Calculated properties

r2SCAN run on Ag2Al3Y3 (space group No. 63) finished: atomic volume = 22.4 Å³ per atom
r2SCAN+U run on Ca3Fe2O14Si4 (space group No. 14) finished: atomic volume = 12.3 Å³ per atom
r2SCAN run on BCu3O5 (space group No. 14) finished: atomic volume = 10.0 Å³ per atom
r2SCAN run on Sc6Cu5Ge (space group Immm) finished: atomic volume = 17.2 Å³ per atom